Simulation summary

Formula; Symmetry; Theory; Enthalpy of formation [eV/atom]
Be2F8LiNd; P21; r2SCAN meta-GGA; -3.71
Cu2O5V; Pnma; r2SCAN meta-GGA; -1.44
Sr2RuO5; P21/c; HSE06 hybrid DFT; -1.93
HSSc; P-6m2; r2SCAN+rVV10; -1.61
Mo2O3; Pbcn; r2SCAN+U; -1.91
MgRu2O5; C2/m; r2SCAN meta-GGA; -1.59
CrCu8O4Ti15; R-3m; r2SCAN meta-GGA; -0.94
C3MnVY2; Cm; r2SCAN meta-GGA; -0.43
BiLaO6Sb; C2/c; r2SCAN+rVV10; -2.12
K14LaTcSi4O20; I-4; r2SCAN meta-GGA; -2.30
FeSc2Zr; Cmcm; GGA-PBEsol; -0.11
Ca2O6PdZr; P4/mmm; r2SCAN meta-GGA; -2.34